First-principles data

| Crystal | Symmetry | Method | ΔH$_{mix}$ relative to LiBiS (P21/m) and LiBiSe (P21/m) [meV/atom] |
|---|---|---|---|
| Li$_{2}$Bi$_{2}$SeS | Pm, monoclinic | SOGGA | -0.214 |